Simulation summary

PBEsol gives the (0 1 0) AgMo3 surface (Cmmm, #65) (4.3-Å-thick slab) a DOS within ~0.2 eV of E_F of 0.884 states/eV per atom.
DD-r2SCANH gives a neutral O vacancy in SrGa2O4 (I-42d) (28-atom cell) a computed largest energy gap near the Fermi level of 4.511 eV and a computed HOMO-LUMO gap of 4.511 eV. As measured, undoped SrGa2O4 (phase not stated) has an optical gap of 4.7 eV (optical absorption).
SCAN+rVV10 predicts that an ultrathin sheet of ordered Hf0.5Ti0.5S2 (C2/m, #12) (layer count 3) has an E_vac − E_CBM of 5.73 eV.
r2SCAN gives the neutral v_Fe defect (next to 4 Co and 4 Fe) in Co3Fe4 (I4/mmm, #139) (35-atom supercell) a DOS within ~0.4 eV of E_F of 0.349 states/eV per atom, a spin polarization near E_F of -27.09 %, a net spin magnetic moment per cell of 81.22 μ_B and a maximum atom-resolved spin moment of 3.075 μ_B.
r2SCAN predicts that the (0 1 0) beta-YF3-type F3Gd surface (7.0-Å-thick slab) has a net magnetic moment μ of 1.75 μB/atom.
PBEsol gives As4Au2La3 (C2/m, #12) a formation enthalpy of -1.01 eV/atom.
LAK gives the (11-20) InNaSe2 surface (R-3m, #166) (9.9-Å-thick slab) an ionization energy of 5.24 eV.
vdW-DF-C09 predicts that the (1 0 1) Ge4Ni surface (P4/nbm, #125) (3.8-Å-thick slab) has an E_vac − E_F of 4.65 eV.
HISS predicts that N6ScY2Zr3 (C2/m, #12) has a DOS within ~0.4 eV of E_F of 0.185 states/eV per atom.
rVV10 gives Cl2MnO2Sn2 (C2/m, #12) (remark: not the ground state) a lowest zone-center optical phonon frequency (negative if imaginary) of 79.16 cm-1.
optB88-vdW predicts that the (11-20) ordered Sc0.5Al0.5N surface (P3m1, #156) (5.0-Å-thick slab) (remark: doubtful: it includes the strain energy of another functional's geometry) has a surface energy per unit area of 1.96 J/m2.
mBEEF gives the (1 0 0) As2CuLu surface (P4/nmm, #129) (7.6-Å-thick slab) an E_vac − E_F of 4.30 eV.